First-principles data

compound  symmetry  system  method  remark  result
SrS2  #15  point defect V_S^0, Sr-rich case, periodic cell with 24 atoms  r2SCAN+D3(BJ)-ATM  -  ΔE_f -1.55 eV
Sc2C  P-3m1  (10-10) surface, 5.7 Å film  DFT-LDA  -  DOS within ~0.2 eV of E_F 1.258 states/eV per atom
ScHf2Si2  P4/mbm  -  HSE03+SOC  -  DOS within ~0.2 eV of E_F 0.663 states/eV per atom
HP3-SiS2  -  point defect Fe_Si, 25% Fe substitution  HSE06 hybrid DFT  -  cell length a 5.703 angstrom; c-axis lattice parameter 8.494 angstrom; ⟨d⟩ from the doped site to its 4 NNs 2.215 angstrom
Pt5AgZn6  #65  -  r2SCAN+SOC  -  DOS within ~0.4 eV of E_F 0.216 states/eV per atom
VMo2B2  #127  (101) face, film 5.5 angstroms in thickness  r2SCAN+SOC  -  DOS within ~0.2 eV of E_F 0.515 states/eV per atom
Sc2Se2Te  #71  (100) face, film 7.8 angstroms in thickness  TM  -  IP 4.96 eV
Ag3Al5  #1  point defect V_Al^0 (site 3 of 5), Ag-rich case, periodic cell with 32 atoms  HSE06 hybrid DFT  doubtful: it includes the strain energy of another functional's geometry  ΔE_f 0.76 eV
RaAgSF  #129  point defect Cd_Ag, 1-in-8 replacement  DFT (PBEsol)  -  computed largest energy gap near the Fermi level 1.094 eV; computed E_LUMO − E_HOMO 0.000 eV
orthorhombic MnAl6  -  -  BEEF-vdW  -  DOS within ~0.4 eV of E_F 0.353 states/eV per atom
Mo2SSe2Te  #12  sheet, 2L  MGGAC  -  computed bandgap energy 1.34 eV
AlB2-type ScB2  -  point defect F_B, 1-in-16 replacement  HSE06 hybrid DFT  -  DOS within ~0.4 eV of E_F 0.205 states/eV per atom
Tl4ZrTe4  #12  (110) face, film 4.0 angstroms in thickness  r2SCAN+rVV10  -  electron affinity (EA) 3.69 eV
geikielite (MgTiO3)  -  point defect Mo_Ti, 1-in-8 replacement  r2SCAN meta-GGA  doubtful: the result may have an error that comes from the set-up or the analysis  highest spin moment of any atom 1.133 μ_B
LaZrTe3  C2/m  Hf substituting for Zr, 1 in 6  r2SCAN+D3(BJ)-ATM  doubtful: it includes the strain energy of another functional's geometry  ΔE_sub 0.39 eV
Zr2Co2Al  #12  -  BEEF-vdW  -  DOS within ~0.4 eV of E_F 0.932 states/eV per atom